Q: What does DFT-r2SCAN give for NiCuCa2Ge2 (space group P-4m2, no. 115)?
A: The resistivity ρ at 300 K is 29.5 μΩ-cm.

Q: What does DFT-PBEsol give for Zn2MgSSe2 (space group I-4m2, no. 119) ((100) in-plane biaxial strain of +2%) (remark: without LO-TO splitting)?
A: The highest Γ-point phonon frequency is 331 cm-1.